[SevenNet-l3i5 (machine-learned potential)] Co₂Cu₃In₅ (P3m1), at 8 GPa: average volume per atom = 17 Å³/atom
[SevenNet-l3i5 (machine-learned potential)] ordered In₀.₈Al₀.₂As₀.₈Sb₀.₂ (Imm2): bulk modulus K = 49 GPa